crystal & system & theory & remark & log10 of the reverse rate constant in s⁻¹ (250 °C) \\
\hline
NH$_2$/NH-terminated amorphous Si$_3$N$_4$ (4.3 NH$_2$/nm², 4.3 NH/nm²) & reaction N-H* + HfCpCl3 → N-Hf(C5H5)Cl2* + HCl (HfCpCl3 = trichloro(cyclopentadienyl)hafnium), 10 Pa gas pressure, 1.16 nm² cell & transition-state theory on HSE06-D3(BJ)//r2SCAN+rVV10 & r2SCAN+rVV10 missed its lab check on sticking probabilities; its edge-sharing tetrahedra may be unusually reactive; one patch of a glass that a learned potential made; the adsorbed by-product has given its proton to another atom; the slab has a lower form & 10.8 \\